Computed values

[r²SCAN] AlAs: lattice constant a = 5.677 Å; vs experiment: a = 5.662 Å
[r2SCAN+rVV10] Ni7Al (I4/mmm), (100) surface, 5.2 Å film: work function = 4.92 eV
[HSEsol] (001) CrPd4 surface (I4/m), 3.9 Å film (remark: not the ground state): net moment = 0.82 μB/atom
[r2SCAN+SOC] Cu8SiGe (P4/m): theoretical band gap = 0.00 eV